Ga$_2$AlZn$_3$Y$_6$ (#71), uniaxially strained by +2.4% along [001] by r2SCAN => calculated band gap 0.0 eV
Al2NP (P3m1), at 1.5 GPa by PBEsol (remark: without LO-TO splitting) => highest optical phonon frequency at Γ 730 cm-1